Simulation summary

defect complex of an oxygen vacancy and an added hydrogen atom near the a-La2O3/a-SiO2 heterointerface, d_int = 6.0 Å (in a-SiO2, from interface #1) / HSE (remark: one site in one model; includes a wider rearrangement of the stack; not checked against measurements) / H dissociation energy to interstitial H 3.5 Å into a-SiO2, EF at mid-gap of a-La2O3 -0.86 eV / binding energy relative to interstitial H 3.5 Å into amorphous SiO2, bound positive, Fermi level at the amorphous La2O3 conduction band edge 0.05 eV